3-atom bismuth cluster on the (110) surface of molybdenum, minimum-energy configuration found, non-reacted with the surface by r2SCAN+rVV10 (remark: this method missed its lab check) => E_b/n relative to isolated adatoms (positive = attractive) -0.12 eV, detachment energy of one atom to an isolated adatom -0.21 eV, per-atom atomization energy of the supported cluster, to free atoms and the bare surface 4.28 eV
Pd_4 cluster on 1L-WSe₂, minimum-energy configuration found, non-reacted with the surface by r2SCAN+rVV10 (remark: this method missed its lab check) => E_b/n relative to isolated adatoms (positive = attractive) 0.34 eV, detachment energy of one atom to an isolated adatom 0.68 eV, per-atom atomization energy of the supported cluster, to free atoms and the bare surface 2.59 eV, energy required to break up into separate 2- and 2-atom clusters on the surface 1.10 eV
a 3-atom Ir cluster on Si(100)-(2×1), with one H on each dimer atom, lowest form found, including any reaction with the surface by PBEsol (remark: the same calculation in r2SCAN+rVV10 missed its lab check; may include a change of the surface itself; it reacts with the surface, and a lower structure may well be missing) => E_b/n relative to isolated adatoms (positive = attractive) 0.67 eV, formation energy per atom with respect to bulk metal 0.99 eV, per-atom atomization energy of the supported cluster, to free atoms and the bare surface 7.39 eV
supported cluster of 4 copper atoms on bare β-Mo₂N(001), minimum-energy configuration found, non-reacted with the surface by PBEsol (remark: the same calculation in r2SCAN+rVV10 missed its lab check) => E_b/n relative to isolated adatoms (positive = attractive) 0.05 eV, detachment energy of one atom to an isolated adatom 0.22 eV, formation energy per atom with respect to bulk metal 0.40 eV, per-atom atomization energy of the supported cluster, to free atoms and the bare surface 3.68 eV, energy required to break up into separate 2- and 2-atom clusters on the surface 1.26 eV
4-atom bismuth cluster on the (110) surface of tungsten, minimum-energy configuration found, non-reacted with the surface by r2SCAN+rVV10 (remark: this method missed its lab check; a larger cell may hold a lower, longer shape) => E_b/n relative to isolated adatoms (positive = attractive) -0.11 eV, detachment energy of one atom to an isolated adatom -0.16 eV, per-atom atomization energy of the supported cluster, to free atoms and the bare surface 4.33 eV, energy required to break up into separate 2- and 2-atom clusters on the surface -0.20 eV
Ta_2 on clean monoclinic HfO₂(1̄11), minimum-energy configuration found, non-reacted with the surface by r2SCAN+rVV10 (remark: this method missed its lab check; rests on an intact structure that is metastable against reacting with the surface) => E_b/n relative to isolated adatoms (positive = attractive) 1.26 eV, detachment energy of one atom to an isolated adatom 2.52 eV, formation energy per atom with respect to bulk metal 3.48 eV, per-atom atomization energy of the supported cluster, to free atoms and the bare surface 4.83 eV
a 2-atom Ni cluster on α-cristobalite SiO2(101) with 4.9 single silanols per nm², lowest form found, unreacted with the surface by PBEsol (remark: the same calculation in r2SCAN+rVV10 missed its lab check; rests on an intact structure that is metastable against reacting with the surface) => E_b/n relative to isolated adatoms (positive = attractive) 0.25 eV, detachment energy of one atom to an isolated adatom 0.50 eV, formation energy per atom with respect to bulk metal 3.18 eV, per-atom atomization energy of the supported cluster, to free atoms and the bare surface 2.28 eV
Ta_2 on clean GaAs(110), lowest energy found, reactions with the surface allowed by rev-vdW-DF2 (remark: the same calculation in r2SCAN+rVV10 missed its lab check; may include a change of the surface itself; it reacts with the surface, and a lower structure may well be missing) => E_b/n relative to isolated adatoms (positive = attractive) 0.94 eV, formation energy per atom with respect to bulk metal 1.81 eV, per-atom atomization energy of the supported cluster, to free atoms and the bare surface 6.44 eV
3-atom tantalum cluster on the (100) surface of copper, minimum-energy configuration found, non-reacted with the surface by RPBE (remark: the same calculation in r2SCAN+rVV10 missed its lab check) => E_b/n relative to isolated adatoms (positive = attractive) 1.58 eV, detachment energy of one atom to an isolated adatom 2.49 eV, formation energy per atom with respect to bulk metal 2.08 eV, per-atom atomization energy of the supported cluster, to free atoms and the bare surface 5.39 eV
Ir_5 cluster on 1L-MoTe₂, minimum-energy configuration found, non-reacted with the surface by PBEsol (remark: the same calculation in r2SCAN+rVV10 missed its lab check) => E_b/n relative to isolated adatoms (positive = attractive) 1.31 eV, formation energy per atom with respect to bulk metal 2.81 eV, per-atom atomization energy of the supported cluster, to free atoms and the bare surface 5.57 eV
a 6-atom Ni cluster on monolayer h-BN, lowest form found, unreacted with the surface by rev-vdW-DF2 (remark: the same calculation in r2SCAN+rVV10 missed its lab check; a cluster changed between flat and heaped in this method; the flat form isn't level) => E_b/n relative to isolated adatoms (positive = attractive) 1.68 eV, detachment energy of one atom to an isolated adatom 2.16 eV, formation energy per atom with respect to bulk metal 2.06 eV, energy required to break up into separate 4- and 2-atom clusters on the surface 2.66 eV, energy required to break up into separate 3- and 3-atom clusters on the surface 2.76 eV
W_4 on clean TiN(100), minimum-energy configuration found, non-reacted with the surface by r2SCAN+rVV10 (remark: this method missed its lab check) => E_b/n relative to isolated adatoms (positive = attractive) 2.42 eV, detachment energy of one atom to an isolated adatom 4.31 eV, formation energy per atom with respect to bulk metal 2.66 eV, per-atom atomization energy of the supported cluster, to free atoms and the bare surface 5.69 eV, energy required to break up into separate 2- and 2-atom clusters on the surface 4.19 eV
Pd_2 adsorbed on the (2×2) O(hcp)/Ru(0001) surface at 0.25 ML O coverage, minimum-energy configuration found, non-reacted with the surface by RPBE (remark: the same calculation in r2SCAN+rVV10 missed its lab check) => E_b/n relative to isolated adatoms (positive = attractive) -0.04 eV, detachment energy of one atom to an isolated adatom -0.08 eV, per-atom atomization energy of the supported cluster, to free atoms and the bare surface 2.59 eV
Cu3 on θ-TaN(0001) terminated by a full NH layer in place of the next N, minimum-energy configuration found, non-reacted with the surface by RPBE (remark: the same calculation in r2SCAN+rVV10 missed its lab check; an idealized termination) => E_b/n relative to isolated adatoms (positive = attractive) 0.70 eV, detachment energy of one atom to an isolated adatom 1.29 eV, formation energy per atom with respect to bulk metal 1.51 eV, per-atom atomization energy of the supported cluster, to free atoms and the bare surface 1.52 eV
Mo3 adsorbed on the fluorinated α-Al₂O₃(0001) surface with 15.3 bridging F atoms per nm², minimum-energy configuration found, non-reacted with the surface by r2SCAN+rVV10 (remark: this method missed its lab check) => E_b/n relative to isolated adatoms (positive = attractive) 1.37 eV, detachment energy of one atom to an isolated adatom 1.56 eV, formation energy per atom with respect to bulk metal 4.47 eV, per-atom atomization energy of the supported cluster, to free atoms and the bare surface 1.52 eV
Mo_3 on clean InP(110), lowest energy found, reactions with the surface allowed by rev-vdW-DF2 (remark: the same calculation in r2SCAN+rVV10 missed its lab check; may include a change of the surface itself; an atom lies within the surface; it reacts with the surface, and a lower structure may well be missing) => E_b/n relative to isolated adatoms (positive = attractive) 1.30 eV, formation energy per atom with respect to bulk metal 1.11 eV, per-atom atomization energy of the supported cluster, to free atoms and the bare surface 5.65 eV
Au_2 on clean AlN(101̄0), minimum-energy configuration found, non-reacted with the surface by HSE06+D3(BJ)//r2SCAN+rVV10 (remark: the same calculation in r2SCAN+rVV10 missed its lab check) => E_b/n relative to isolated adatoms (positive = attractive) 0.65 eV, detachment energy of one atom to an isolated adatom 1.30 eV, per-atom atomization energy of the supported cluster, to free atoms and the bare surface 2.84 eV
Pt_4 cluster on graphene, minimum-energy configuration found, non-reacted with the surface by r2SCAN+rVV10 (remark: this method missed its lab check) => E_b/n relative to isolated adatoms (positive = attractive) 1.58 eV, detachment energy of one atom to an isolated adatom 2.26 eV, formation energy per atom with respect to bulk metal 2.78 eV, per-atom atomization energy of the supported cluster, to free atoms and the bare surface 3.33 eV, energy required to break up into separate 2- and 2-atom clusters on the surface 3.30 eV
5-atom Sn cluster on clean W₂N(001) in the tetragonal β-Mo₂N structure type, minimum-energy configuration found, non-reacted with the surface by r2SCAN+rVV10 (remark: this method missed its lab check; the slab's magnetism may be an artefact; the surface is metastable, as it has a lower form; the flat form isn't level) => E_b/n relative to isolated adatoms (positive = attractive) -0.30 eV, detachment energy of one atom to an isolated adatom -0.23 eV, per-atom atomization energy of the supported cluster, to free atoms and the bare surface 4.65 eV, energy required to break up into separate 3- and 2-atom clusters on the surface 0.64 eV
Ni_5 cluster on 1L-MoSe₂, minimum-energy configuration found, non-reacted with the surface by rev-vdW-DF2 (remark: the same calculation in r2SCAN+rVV10 missed its lab check; rests on an intact structure that is metastable against reacting with the surface) => E_b/n relative to isolated adatoms (positive = attractive) 0.11 eV, detachment energy of one atom to an isolated adatom 0.13 eV, formation energy per atom with respect to bulk metal 1.76 eV, energy required to break up into separate 3- and 2-atom clusters on the surface 0.55 eV
cluster of 2 copper atoms on the otherwise adsorbate-free (110) face of rutile TiO₂, minimum-energy configuration found, non-reacted with the surface by rev-vdW-DF2 (remark: the same calculation in r2SCAN+rVV10 missed its lab check; depends on the slab's thickness) => E_b/n relative to isolated adatoms (positive = attractive) 0.37 eV, detachment energy of one atom to an isolated adatom 0.74 eV, formation energy per atom with respect to bulk metal 1.40 eV, per-atom atomization energy of the supported cluster, to free atoms and the bare surface 2.20 eV
a 3-atom Mo cluster on a free monolayer of MoS2, with one top S in 16 missing, lowest form found, unreacted with the surface by PBEsol (remark: the same calculation in r2SCAN+rVV10 missed its lab check; each separated part has a vacancy of its own; rests on an intact structure that is metastable against reacting with the surface; the flat form isn't level) => E_b/n relative to isolated adatoms (positive = attractive) 0.15 eV, detachment energy of one atom to an isolated adatom -0.14 eV
Mo_4 on clean ZrN(100), minimum-energy configuration found, non-reacted with the surface by RPBE (remark: the same calculation in r2SCAN+rVV10 missed its lab check) => E_b/n relative to isolated adatoms (positive = attractive) 1.44 eV, detachment energy of one atom to an isolated adatom 2.68 eV, formation energy per atom with respect to bulk metal 1.80 eV, per-atom atomization energy of the supported cluster, to free atoms and the bare surface 3.85 eV, energy required to break up into separate 2- and 2-atom clusters on the surface 2.34 eV
Al_2 on clean MgO(100), minimum-energy configuration found, non-reacted with the surface by r2SCAN+rVV10 (remark: this method missed its lab check) => E_b/n relative to isolated adatoms (positive = attractive) 0.66 eV, detachment energy of one atom to an isolated adatom 1.31 eV, formation energy per atom with respect to bulk metal 1.61 eV, per-atom atomization energy of the supported cluster, to free atoms and the bare surface 2.13 eV
2-atom Cu cluster on bare C54-TiSi2(001), lowest energy found, reactions with the surface allowed by PBEsol (remark: the same calculation in r2SCAN+rVV10 missed its lab check; may include a change of the surface itself; it reacts with the surface, and a lower structure may well be missing; the thin slab distorts; the surface is metastable, as it has a lower form) => E_b/n relative to isolated adatoms (positive = attractive) -0.14 eV
a 4-atom Ag cluster on bare β-Si3N4(0001), lowest form found, unreacted with the surface by rev-vdW-DF2 (remark: the same calculation in r2SCAN+rVV10 missed its lab check; the surface is metastable, as it has a lower form) => E_b/n relative to isolated adatoms (positive = attractive) 0.31 eV, detachment energy of one atom to an isolated adatom 0.43 eV, formation energy per atom with respect to bulk metal 0.39 eV, per-atom atomization energy of the supported cluster, to free atoms and the bare surface 2.37 eV, energy required to break up into separate 2- and 2-atom clusters on the surface 0.29 eV
4-atom silver cluster on the (111) surface of silver, minimum-energy configuration found, non-reacted with the surface by PBEsol (remark: the same calculation in r2SCAN+rVV10 missed its lab check) => E_b/n relative to isolated adatoms (positive = attractive) 0.23 eV, detachment energy of one atom to an isolated adatom 0.47 eV, formation energy per atom with respect to bulk metal 0.52 eV, per-atom atomization energy of the supported cluster, to free atoms and the bare surface 2.57 eV, energy required to break up into separate 2- and 2-atom clusters on the surface 0.61 eV
a 4-atom Mo cluster on monolayer 1T-SnS2, lowest form found, unreacted with the surface by r2SCAN+rVV10 (remark: this method missed its lab check; rests on an intact structure that is metastable against reacting with the surface) => E_b/n relative to isolated adatoms (positive = attractive) 0.15 eV, detachment energy of one atom to an isolated adatom 1.52 eV, formation energy per atom with respect to bulk metal 2.06 eV, per-atom atomization energy of the supported cluster, to free atoms and the bare surface 3.93 eV, energy required to break up into separate 2- and 2-atom clusters on the surface 2.77 eV
W_3 cluster on 1L-WS₂, minimum-energy configuration found, non-reacted with the surface by r2SCAN+rVV10 (remark: this method missed its lab check; rests on an intact structure that is metastable against reacting with the surface; the flat form isn't level) => E_b/n relative to isolated adatoms (positive = attractive) 2.25 eV, detachment energy of one atom to an isolated adatom 3.89 eV, formation energy per atom with respect to bulk metal 4.68 eV, per-atom atomization energy of the supported cluster, to free atoms and the bare surface 3.67 eV
a 2-atom Cu cluster on bare hexagonal La2O3(0001), lowest form found, unreacted with the surface by PBEsol (remark: the same calculation in r2SCAN+rVV10 missed its lab check) => E_b/n relative to isolated adatoms (positive = attractive) 0.98 eV, detachment energy of one atom to an isolated adatom 1.95 eV, formation energy per atom with respect to bulk metal 1.85 eV, per-atom atomization energy of the supported cluster, to free atoms and the bare surface 2.22 eV
Ir_3 cluster on Ge(100)-(2×1) with H on both dimer atoms, one apiece, lowest energy found, reactions with the surface allowed by rev-vdW-DF2 (remark: the same calculation in r2SCAN+rVV10 missed its lab check; it reacts with the surface, and a lower structure may well be missing) => E_b/n relative to isolated adatoms (positive = attractive) 0.79 eV, formation energy per atom with respect to bulk metal 1.25 eV, per-atom atomization energy of the supported cluster, to free atoms and the bare surface 6.46 eV
6-atom cobalt cluster on the (111) surface of platinum, minimum-energy configuration found, non-reacted with the surface by r2SCAN+rVV10 (remark: this method missed its lab check; includes a change of the slab's own moment; the program warned about an electronic state) => E_b/n relative to isolated adatoms (positive = attractive) 0.27 eV, detachment energy of one atom to an isolated adatom 0.40 eV, per-atom atomization energy of the supported cluster, to free atoms and the bare surface 4.43 eV, energy required to break up into separate 4- and 2-atom clusters on the surface 0.85 eV, energy required to break up into separate 3- and 3-atom clusters on the surface 0.51 eV